DFT results

PET-OMat-S (machine-learned potential) gives VSiGe (P3212) a volume of 13.8 Å³ per atom. r²SCAN predicts that RbNaZnO2 (No. 12) has a density of 4.347 g/cm³, a mean distance to the nearest neighbour of 2.199 Å, a lattice constant a of 12.18 Å, a lattice constant b of 3.520 Å, a lattice constant c of 8.829 Å and a β of the conventional cell of 123.8 °.